Simulation summary

Crystal, Space group, System, Theory, Remark, Result
rhombohedral BaTiO3, -, "oxygen vacancy migration, ion charge: -2, path: the easiest", HSE06 on a learned potential's paths, -, barrier height for migration 0.47 eV
chalcopyrite-type CuPN2, -, -, r²SCAN with HSE06 band edges, -, p-type Fermi-level pinning energy relative to the valence band maximum -1.39 eV; n-type pinning energy below the conduction band minimum 2.33 eV
Zn5SeS4, No. 119, native sulfur interstitial, DFT-HSE06, -, (+1/0) donor level above the valence band 0.42 eV; (+1/0) donor level below the conduction band 2.62 eV; (0/-2) transition level above the valence band 3.04 eV; (0/-2) transition level below the conduction band 0.01 eV
K2PdCl4, No. 123, "(100)-oriented surface, outermost layer a half layer of K, subsurface 2 Cl, from the bulk band edges", DFT-HSE06, -, electron affinity 2.59 eV
Mg2Sn2As3P, C2, "(001) surface, ending in half a plane of As over Mg, from the bulk band edges", DFT-HSE06, -, electron affinity 3.50 eV
(TaxSb1−x)2O5 (x = 0.75), No. 15, disordered solid solution, DFT-HSE06, -, theoretical Eg^SOC 4.35 eV
15R-SiC, No. 160, "carbon vacancy, Wyck. 3a, frac. coords. 0 0 0.32", DD-RSH-CAM, -, (-1/-2) double acceptor level above the valence band 3.05 eV; (-1/-2) double acceptor level below the conduction band 0.02 eV
baddeleyite (ZrO2), -, complex of germanium at the zirconium position and strontium at the zirconium position, DFT-HSE06, -, "E_bind (Ge_Zr^0 + Sr_Zr^-2 ⇌ (Ge_Zr-Sr_Zr)^-2, energy cost of separating the pair) 0.63 eV; E_bind (Ge_Zr^-2 + Sr_Zr^-2 ⇌ (Ge_Zr-Sr_Zr)^-4, energy cost of separating the pair) -0.42 eV"
Zr3TiO8, No. 121, "(001)-oriented surface, outermost layer 2 O, subsurface ZrTi, from the bulk band edges", DFT-r2SCAN, -, electron affinity 4.06 eV
Sr4Ta2O9, P63/m, "interstitial O, in the growth that favours it most", r²SCAN with HSE06 band edges, further charges may be stable, formation energy with the Fermi level at midgap 0.56 eV
wurtzite AlN, -, complex of oxygen at the nitrogen position and the hydrogen interstitial, DFT-HSE06, -, "E_bind (O_N^+1 + H_i^+1 ⇌ (O_N-H_i)^+2, energy cost of separating the pair) -0.60 eV; E_bind (O_N^+1 + H_i^-1 ⇌ (O_N-H_i)^0, energy cost of separating the pair) 0.99 eV"
LaAuOSe, Cmme, "(111) surface, ending in half a plane of Au over La", DFT-r2SCAN, -, "shift of the outer Au atoms toward the vacuum, relative to the slab midplane -1.11 Å"
Cd3Se2S, No. 9, "vanadium at the cadmium position, Wyck. 4a, frac. coords. 0 0.08 0", r²SCAN+rVV10 with HSE06 band edges, -, unpaired-electron count n_unp at a net charge of +1 2; unpaired-electron count n_unp at a net charge of 0 3
AlSiCN, No. 156, "Al/Si site exchange, charge: 0", DFT-r2SCAN, -, swap energy ΔE_swap for two nearby atoms 1.19 eV
Cd2ZnTe2Se, No. 36, -, r²SCAN+rVV10 with HSE06 band edges, -, p-type Fermi-level pinning energy relative to the valence band maximum -0.34 eV; n-type pinning energy below the conduction band minimum -0.21 eV
CaO2, No. 15, fluorine at the oxygen position, r²SCAN with HSE06 band edges, -, (+1/0) donor level above the valence band 1.09 eV; (+1/0) donor level below the conduction band 4.21 eV; (0/-1) acceptor level above the valence band 1.84 eV; (0/-1) acceptor level below the conduction band 3.46 eV
Ag2CdSiSeS3, Cm, "neutral Ag vacancy, Ag-rich", DFT-r2SCAN, -, defect formation enthalpy ΔHf 0.65 eV
CaYCuTeSe2, No. 63, "lithium at the calcium position, at the allowed chemical potentials that minimize its formation energy", r²SCAN+rVV10 with HSE06 band edges, -, formation energy with the Fermi level at midgap 0.11 eV
ScSnO2, No. 166, "(10-11)-oriented surface, outermost layer a half layer of Sn, subsurface O", DFT-r2SCAN, -, work function 4.42 eV
BaSr2(AsO4)2, No. 166, "oxygen vacancy, lattice site 18h, frac. coords 0.16 0.84 0.56, in the growth limit where the defect forms most readily", r²SCAN with HSE06 band edges, "further charges may be stable; The perfect crystal gains by a distortion that a defect or a carrier set off in another calculation, so it is probably unstable at 0 K, and these numbers are for the undistorted form", defect formation energy at the valence band maximum (q = +2) -4.77 eV; defect formation energy at the valence band maximum (q = +1) -2.04 eV; defect formation energy at the valence band maximum (q = 0) 0.07 eV
Ba2Pd5In4, Fmmm, "(010) surface, ending in half a plane of Ba2Pd over 2 In", DFT-r2SCAN, -, work function 2.69 eV
ScAl3N4, No. 8, "magnesium at the aluminum position, at (0.24, 0, 0.9) on Wyckoff site 2a, growth optimized to form this defect", r²SCAN with HSE06 band edges, -, formation energy with the Fermi level at midgap 0.25 eV
SnS1−xTex (x = 0.5), No. 62, disordered solid solution, r²SCAN+rVV10, -, formation energy -0.37 eV per atom
SmCuSi, No. 194, "(10-10)-oriented surface, outermost layer a half layer of Sm, subsurface CuSi", DFT-r2SCAN, -, isotropic surface stress f (tensile positive) -0.1 N/m